Simulation summary

At the DFT (r2SCAN) level, a (100)-oriented surface of monoclinic BaGaSbO5 [C2/c] (O termination above O and BaGaSbO) shows a γ_surf of 0.82 J/m2. According to DFT (r2SCAN), the (10-11) surface of LaY2Ni9 [R-3m] (ending in half a plane of La over Ni) has a γ_surf of 1.69 J/m2. According to r²SCAN+rVV10, the (0001) surface of 2H-MoS2 [P63/mmc] (ending in S over Mo) has a γ_surf of 0.19 J/m2. According to DFT (r2SCAN), a (01-1)-oriented surface of triclinic Ba3Sb2O6 [P-1] (Ba termination above O) has a γ_surf of 0.53 J/m2.